Calculated properties

Crystal	Case	Theory	Remark	Result
W (110), bare	reaction MoCl5 → MoCl4* + Cl* at a full inhibitor layer of trichloro(propyl)silane (bound by Si(nPr)Cl3 → SiC3H7* + 3 Cl*; 1.3 per nm²), slab cell with a surface area of 1.48 nm²	r2SCAN+rVV10	not checked against measurements; from a constrained structure, not a true saddle; the inhibitors move aside, over an unknown barrier	transition-state energy (relative to the separated reactants) -5.61 eV; shift of the transition-state energy by the inhibitor (inhibited less uninhibited surface, each at its best site) 1.15 eV
amorphous SiO₂ surface with an OH density of 4.1 nm⁻²	reaction O-H* + Ru(tmm)(CO)3 → O-Ru(CO)3(tmm·H)* (Ru(tmm)(CO)3 = tricarbonyl(trimethylenemethane)ruthenium) at a full inhibitor layer of (dimethylamino)trimethylsilane (bound by SiMe3(NMe2) + H* → SiC3H9* + C2H7N; 2.8 per nm²), slab cell with a surface area of 1.45 nm²	rev-vdW-DF2//r2SCAN+rVV10	not checked against measurements; an unconfirmed saddle; one patch of a glass that a learned potential made; the slab has a lower form	transition-state energy (relative to the separated reactants) 2.60 eV; activation barrier (from the adsorbed state) 3.06 eV; shift of the transition-state energy by the inhibitor (inhibited less uninhibited surface, each at its best site) 2.37 eV
amorphous Si3N4 with 4.3 NH2 and 4.3 NH per nm²	reaction N-H* + Hf(NMe2)4 → N-Hf(NMe2)3* + HNMe2 (Hf(NMe2)4 = tetrakis(dimethylamido)hafnium) at a full inhibitor layer of butanal (bound by butanal → C4H8O*; 0.9 per nm²), 1.16 nm² cell	rev-vdW-DF2//r2SCAN+rVV10	not checked against measurements; its edge-sharing tetrahedra may be unusually reactive; one patch of a glass that a learned potential made; the slab has a lower form	transition-state energy (relative to the separated reactants) -0.60 eV; activation barrier (from the adsorbed state) 0.25 eV; shift of the transition-state energy by the inhibitor (inhibited less uninhibited surface, each at its best site) 0.03 eV; reaction energy (from the separated reactants to the adsorbed products) -0.71 eV; reaction energy (from the separated reactants to the separated products) -0.80 eV
Ru (0001), bare	reaction [C4H9O3P]H* + HfCp(NMe2)3 → [C4H9O3P]Hf(C5H5)(NMe2)2* + HNMe2 (HfCp(NMe2)3 = (cyclopentadienyl)tris(dimethylamido)hafnium) at a full inhibitor layer of butylphosphonic acid (bound by BuPO3H2 → PC4H10O3* + ½ H2; 5.7 per nm²), less one molecule per cell,, slab cell with a surface area of 1.57 nm²	r2SCAN+rVV10	not checked against measurements; an unconfirmed saddle; the reference layer relaxed to a lower form	transition-state energy (relative to the separated reactants) 1.68 eV; activation barrier (from the adsorbed state) 2.31 eV